- TiCo3Ga2 in P4/mmm: DFT-r2SCAN ⟨V_Bader⟩(Ti) 9.1 Å³, ⟨V_Bader⟩(Co) 13.3 Å³, ⟨V_Bader⟩(Ga) 12.2 Å³
- Cu3Se2S in Cmcm: DFT-r2SCAN dNN(Cu–S) 2.23 angstrom, dNN(Cu–Se) 2.37 angstrom
- IrAgTlF6 in C2: DFT-r2SCAN net spin moment 0.11 μB/atom
- CuAgTl2Br5 in Cmc21: r²SCAN+U+rVV10 ρ × λ (worst axis) 341 ×10⁻¹⁶ Ω m², spin polarization P of the electric current -24 %
- CuNi2AsO6 in P1: r²SCAN+U critical temperature for antiferromagnetic order 109 K, mean-field ordering temperature 169 K, paramagnetic Curie temperature θp 34 K, width of the magnon spectrum 123 meV, spin-wave velocity along the fastest direction 10 km s⁻¹, smallest spin wave velocity 7.3 km s⁻¹
- Zn2Sr2Si in C2/m: DFT-r2SCAN (remark: metallic, and in good metals electrons carry most of the heat) K/μ 1.55, P-wave velocity VP 4.20 km s⁻¹, transverse elastic wave velocity vt 2.47 km s⁻¹, mean sound speed 2.74 km s⁻¹, Debye temperature (ΘD) 273 K, minimum lattice contribution to the thermal conductivity 0.57 W/m-K
- AlGa3Mg4Ba2 in P-4m2: DFT-r2SCAN Ba 5d partial density of states at the Fermi level per eV per Ba atom 0.76, Ga 4s partial density of states at the Fermi level per eV per Ga atom 0.035, Ga 4p partial density of states at the Fermi level per eV per Ga atom 0.94, Al 3p partial density of states at the Fermi level per eV per Al atom 0.62
- FeF2 in Pbcn: r²SCAN+U max. atomic-sphere spin moment ms 3.47 μB, average spin splitting in the highest 1 eV of occupied states 0.015 eV, mean spin splitting ⟨ΔEs⟩ of the empty bands (lowest 1 eV) 0.010 eV, energy difference E_non-AM − EAM between the most stable non-altermagnetic and altermagnetic orders 4.1 meV per magnetic atom; vs measured: FeF2 (P42/mnm): ordered moment 4 μB (for Fe, 23 K)